Computed values

HfO2 (polar orthorhombic Pca2₁) doped with La on 6.25% of the cation sublattice and charge-balanced by vacancies on 1.56% of O sites, +2% biaxially strained (111) film, disorder represented by a single Hf30La2O63 SQS, concerted polarization flip along the tetragonal pathway by r2SCAN (remark: the same calculation in r2SCAN+rVV10 missed its lab check; the tetragonal structure is distorted; real films switch at far lower fields) => intrinsic coercive field from the maximum slope of the switching path, forward 25.4 MV/cm, intrinsic coercive field from the maximum slope of the switching path, backward 5.9 MV/cm
shorted MIM capacitor with a wurtzite Al0.67Sc0.33N(0001) dielectric and Mo(110) electrodes, 8 cation planes thick, ordered alloy with zigzag chains of the rarer cation, bcc Mo strained to fit the film, single domain, with Mg in place of all the outermost cations at its top interface, polarized toward the top interface, planes counted from the interface that the polarization points away from by r2SCAN+rVV10 (remark: not checked against measurements; an interface reacted) => LDOS at E_F (cation plane 7) 0.019 per eV per cation, LDOS at E_F (cation plane 8) 0.024 per eV per cation